Calculated properties

ScPdAg (Cmcm) | DFT-r2SCAN | unscreened Drude ħω_p 4.26 eV | minimum principal-axis bare plasma energy ħω_p,min 2.54 eV | lowest plasmon frequency 10.49 eV | plasmonic FOM (−Re ε/Im ε) at 633 nm 0.26 | solar absorptance at zero transmittance 45 % | visible light transmittance of a 10 nm film 37 %